Crystal & Space group & Case & observed & Method & Remark & Result \\
\hline
CoGeNiSi & P21/m & (010) facet, slab thickness = 4.9 Å & - & PBE & - & work function 4.69 eV \\
B1 lead(II) telluride & - & (001) facet, slab thickness = 12.9 Å & - & PBEsol & - & surface energy 0.22 J/m2 \\
rock-salt potassium fluoride & - & (001) facet, slab thickness = 21.3 Å & - & PBE+D4 & doubtful: it includes the strain energy of another functional's geometry & surface energy 0.22 J/m2 \\
willemite-II trisilicon tetranitride & - & C_N defect, sublattice concentration 1/16 & undoped Si3N4 (amorphous): band gap = 5.0 eV (stoichiometric) & PBE0@PBE & doubtful & calculated widest gap near the Fermi level 2.977 eV; net spin moment of the cell 1 μB \\
CSeTa2 & P-6m2 & - & - & PBE & - & lattice constant a 3.180 Å; lattice constant c 6.606 Å; density 13.00 g/cm³; mean distance to the nearest neighbour 2.392 Å; shortest distance between two atoms 2.308 Å \\
HfSSe & P3m1 & isolated sheet, N = 4 layers & - & PBE+D3(BJ) & doubtful & ionization energy 5.65 eV \\
molybdomenite (lead(II) selenite) & - & isolated sheet, 1-layer & - & rVV10 & - & cleavage energy 0.78 J/m2 \\
Bi2Sb2SeTe5 & Pm & sheet, 1 layer & - & vdW-DF-cx & - & mean electron mass 0.10 m_e \\